hybrid DFT (HSE06) run on NH-decorated O vacancy near the interface of monoclinic HfO₂(001) on an amorphous SiO₂ layer, in the amorphous SiO₂, 2.0 Å away from interface 1 (remark: one site in one model; not checked against measurements) finished: NH binding energy (positive = bound) vs. the free radical, charge state +2 before and after = 1.66 eV, NH binding energy (positive = bound) vs. the free radical, charge state +1 before and after = 4.29 eV, binding energy (positive if bound) relative to a free NH radical (Fermi level at mid-gap of monoclinic HfO2) = 3.80 eV